Computed values

crystal; space group; functional; result
K2TiSi3O9; R3; r2SCAN; "n-type DOS effective mass 24 m₀; effective density of states at the conduction band edge at 300 K 3e+21 cm^-3; energy difference between the first and second conduction bands 0.00 eV; effective mass of a hole (m*h) 8.7 m₀; mdh* 11 m₀; VB effective density of states at 300 K 9e+20 cm^-3"
rhombohedral LaMgCu2; R-3m; r2SCAN; "CIE L* 80; color coordinate a* 0.00; CIELAB b* (+ yellow, − blue) 8; metric chroma C*ab 8"
monoclinic Ho4Ni10Ga21; C2/m; r2SCAN; "Ho 5d PDOS at EF (states/eV/Ho atom) 0.37; Ni 3d PDOS at EF (states/eV/Ni atom) 0.32; Ga 4s PDOS at EF (states/eV/Ga atom) 0.038; Ga 4p PDOS at EF (states/eV/Ga atom) 0.18"
tetragonal TcRh6Sn; P4/mmm; r2SCAN; V/N 14.4 Å^3/atom